crystal; space group; system; measured; functional; remark; top zone-centre optical mode [cm-1]
tetragonal NaCuC2; No. 123; -1% uniaxial strain along [100]; -; DFT-r2SCAN; without LO-TO splitting; 2001
ZnP2; P-3m1; on the lattice of HgP2; -; rVV10; without LO-TO splitting; 506
EuScZn4; Pmmm; -; -; PET-OMat-S (machine-learned potential); without LO-TO splitting; 206
monoclinic SrCu2SiSe2Te2; No. 5; on the lattice of BaCu2SiSe2Te2; -; DFT-HSE06; without LO-TO splitting; 406
tetragonal Pd2PtSn; No. 123; -1.5% biaxial strain in the (001) plane; -; DFT-PBEsol; without LO-TO splitting; 213
Rb4HCl2Br; P2/m; -; -; PET-OMAD-S (machine-learned potential); without LO-TO splitting; 454
rhombohedral Ga2NP; No. 160; -1.5% biaxial strain in the (0001) plane; -; DFT-r2SCAN; without LO-TO splitting; 644
cubic WSTe; No. 216; -; -; PET-OMAD-S (machine-learned potential); without LO-TO splitting; 415
orthorhombic InAlPBi; No. 17; -; -; DFT (LDA); without LO-TO splitting; 370
tetragonal RuO2; No. 136; -0.75% biaxial strain in the (001) plane; unstrained RuO2 (rutile, P42/mnm): highest zone-centre phonon = 716 cm⁻¹ (single crystal, B2g, highest of Raman-active modes only, Raman scattering); GFN1-xTB (tight binding); without LO-TO splitting; 554
monoclinic KTlS5; No. 8; on the lattice of RbTlS5; -; DFT-r2SCAN; without LO-TO splitting; 495
tetragonal YHfAs; No. 129; -; -; PET-MAD-S 1.6 (machine-learned potential); without LO-TO splitting; 198
CrB-type NbB; Cmcm; +3% shear strain between [001] and [010]; -; DFT-HSE06; without LO-TO splitting; 633
orthorhombic Ca2CdBi2; No. 36; -; -; DFT-PBEsol; without LO-TO splitting; 219
tetragonal TiNbCo6; No. 123; -; -; SevenNet-0 (machine-learned potential); without LO-TO splitting; 234
tetragonal Cu2IrAg; No. 123; -; -; HSE03; without LO-TO splitting; 235